Computed values

Task: estimate the DFT (r2SCAN) result for Zn at the coincidence boundary between Cu (111) and 3C-SiC (-1-1-1) terminated by C (solute on the most compressed Cu site, one per 0.72 nm², 13:9 cell match, 13.9° rotation, SiC strain -1.4% and -1.4%) (remark: not checked against measurements; an idealized interface, with no sites tried inside the SiC).
Answer: solute binding energy relative to a substitutional site in bulk Cu, negative if bound -0.07 eV

Task: estimate the DFT (r2SCAN) result for Zn at the coincidence interface of Cu(001) with TiN(001) (substituting on the most compressed Cu site, one solute atom per 0.83 nm², matched at 13:9 surface cells, rotated by 33.7°, TiN strained by 1.5% and 1.5%) (remark: not checked against measurements; an idealized interface, with no sites tried inside the TiN).
Answer: solute binding energy relative to a substitutional site in bulk Cu, negative if bound -0.09 eV